When an extra Al atom in hydrogenated amorphous silicon, with 10% H (charge +1, mean over cells) is calculated with r2SCAN meta-GGA (remark: a learned potential made the glass; a saddle is unconfirmed), the strain energy of the glass (at the transition state of migration) is 0.11 eV.

We ran r2SCAN meta-GGA on amorphous Al$_{2}$O$_{3}$ with one added Ir atom (charge 0, mean over cells) (remark: a learned potential made the glass) and found that its strain energy of the glass (at the transition state of migration) is 4.13 eV.